Computed values

Task: estimate the DFT (r2SCAN) result for C at the Σ5(001) twist GB in fcc Ir (interstitial site, solute coverage 2.71 atoms/nm²).
Answer: shortest C–Ir interatomic distance 1.93 Å, C solute Bader net charge -0.51 e and grain boundary expansion relative to the clean boundary, measured along the boundary normal 0.13 Å